DFT results

Formula; Space group; Case; Method; Remark; Result; measured
(001)-oriented orthorhombic CaBi₂ surface; Cmcm; 9.0 Å film; DFT (PBEsol); -; N(E) within ~0.2 eV of E_F 0.448 states/eV per atom; -
(0001)-oriented hexagonal Na₃Sb surface; -; 19.1 Å film; PBE+D3(BJ); -; calculated direct gap E_g,dir 0.548 eV; bulk Na3Sb (α, P63/mmc): band gap = 1.1 eV
cubic Si₅C₃; P-43m; -; SCAN; -; formation energy per atom 0.1 eV per atom; -
(11-20)-oriented rhombohedral MgRuN₂ surface; R3m; 4.9 Å film; DFT (PBEsol); -; calculated energy band gap 0.0 eV; -
cubic Li₂AuGe; F-43m; Ag at the Au position, 1 in 8; DFT-LDA; -; N(E) within ~0.4 eV of E_F 0.246 states/eV per atom; -
γ-Mg₂SiO₄; -; neutral vacancy on the Si sublattice, 28-atom cell; DFT (PBE); -; "calculated width of the largest electronic gap close to E_F 2.716 eV; calculated ε(lowest unoccupied) − ε(highest occupied) 2.716 eV"; undoped Mg2SiO4 (forsterite, Pnma): band gap = 8.7 eV (300 K, normal-incidence specular reflectance)
ScInAlN3; P3m1; -; DFT (PBE); -; "lattice parameter a 3.151 Å; cell length c 7.690 Å"; -
hexagonal MoN; P6₃/mmc; neutral vacancy on the Mo sublattice (site 1 of 2), 32-atom cell; DFT (PBE); -; N(E) within ~0.4 eV of E_F 0.388 states/eV per atom; -
rhombohedral GeSiCSn; R3m; -; DFT (PBE); -; N(E) within ~0.2 eV of E_F 0.047 states/eV per atom; -
BaSrCuO3; Pmmn; -; SevenNet-l3i5 (machine-learned potential); -; min. optical phonon freq. at Γ (imag. as negative) 53.82 cm⁻¹; -
hexagonal NbSiC₂; P6₃mc; neutral vacancy on the C sublattice (4-fold site), 32-atom cell, from the pure elements; DFT-LDA; -; energy of formation 0.2 eV; -
(001)-oriented monoclinic PtCu₂Al₂ surface; C2/m; 4.5 Å film; PET-OMat-S (machine-learned potential); -; surface energy 1.5 J m-2; -
rhombohedral ordered Mg₀.₄Zn₀.₆Te; R3m; Cl at the Te position (site 4 of 5), 1 in 20; DFT (PBEsol); -; ΔE_sub 0.2 eV; -
monoclinic CoPtNiAl₃; C2/m; Pd at the Pt position, 1 in 4; DFT (r2SCAN); doubtful; cell spin magnetic moment 6.524 Bohr magnetons; -
Ag2ZnSiSe4; I-4; (100) surface, 6.0 Å film; DFT (PBE); -; surface energy 0.3 J m-2; -
(100)-oriented monoclinic TiVGeSi₃ surface; C2; 4.1 Å film; DFT (PBE); -; calculated energy band gap 0.0 eV; -